Simulation summary

crystal  symmetry  case  theory  remark  result
Co2NiSi6  P-3m1  -1.2% biaxial strain in the (0001) plane  DFT (PBE)  doubtful  energy relative to the unstrained cell 3.735 meV/atom
monoclinic Ge$_3$Si$_3$N$_8$  Pm, No. 6  -1.5% (100) biaxial strain, out-of-plane dimension fixed  DFT (PBEsol)  -  energy relative to the unstrained cell 8.649 meV/atom; mean in-plane stress, positive in tension -8.044 GPa
fluorite-type LuH$_2$  -  -1% biaxial strain parallel to (111)  CHGNet 0.3.0 (machine-learned potential)  -  energy relative to the unstrained cell 0.701 meV/atom; mean in-plane stress, positive in tension -0.992 GPa
orthorhombic WMo$_5$C$_6$  Amm2, No. 38  -1.5% [001] uniaxial strain, lateral dimensions fixed  MACE-MPA-0 (machine-learned potential)  -  energy relative to the unstrained cell 4.357 meV/atom; uniaxial stress, positive in tension -9.211 GPa
tetragonal Ba$_2$ZrTiO$_6$  P4/mmm, No. 123  -1% biaxial strain parallel to (110)  DFT (PBE)  -  energy relative to the unstrained cell 3.097 meV/atom; mean in-plane stress, positive in tension -3.327 GPa
AuCu3-type ThSn$_3$  Pm-3m, No. 221  -3% (001) biaxial strain, out-of-plane dimension fixed  PET-MAD-S 1.6 (machine-learned potential)  -  energy relative to the unstrained cell 26.23 meV/atom; mean in-plane stress, positive in tension -5.883 GPa
cubic Cd$_3$ZnS$_4$  P-43m, No. 215  applied [001]–[110] shear of +3%  Stillinger-Weber (force field)  -  energy relative to the unstrained cell 2.859 meV/atom; shear stress 1.295 GPa
monoclinic Ge$_3$Si$_5$  Cm, No. 8  +3% biaxial strain parallel to (100)  GFN1-xTB (tight binding)  -  energy relative to the unstrained cell 18.43 meV/atom; mean in-plane stress, positive in tension 3.935 GPa
zinc-blende ZnS  F-43m  +0.5% uniaxial strain along [110]  PET-MAD-S 1.6 (machine-learned potential)  -  energy relative to the unstrained cell 0.149 meV/atom; uniaxial stress, positive in tension 0.476 GPa
willemite-II Si$_3$N$_4$  -  under uniaxial strain of -0.75% in the [111] direction  GFN1-xTB (tight binding)  -  energy relative to the unstrained cell 0.597 meV/atom; uniaxial stress, positive in tension -2.464 GPa
orthorhombic MoW$_3$S$_8$  Imm2, No. 44  under uniaxial strain of +1.2% in the [001] direction  PET-OMAD-S+D3(BJ) (machine-learned potential)  -  energy relative to the unstrained cell 1.670 meV/atom; uniaxial stress, positive in tension 2.725 GPa
orthorhombic TiSiO$_4$  Pnc2, No. 30  -3% (001) biaxial strain, out-of-plane dimension fixed  SevenNet-l3i5 (machine-learned potential)  -  energy relative to the unstrained cell 32.43 meV/atom; mean in-plane stress, positive in tension -20.28 GPa